Computed values

| Formula | Symmetry | Theory | Remark | Result |
|---|---|---|---|---|
| triclinic Fe$_2$B$_2$O$_5$ | No. 2 | r²SCAN+U | - | formation enthalpy -2.16 eV per atom |
| β-CoSO$_4$ | - | r²SCAN+U+rVV10 | - | net magnetization 0.00 μB/atom |
| Y2MnFeO6 | P21/c | r²SCAN | - | net magnetization 0.40 μB/atom |
| gillespite I (FeBaSi$_4$O$_{10}$) | - | r²SCAN+U | the magnetic order is undecided | net magnetization 0.25 μB/atom |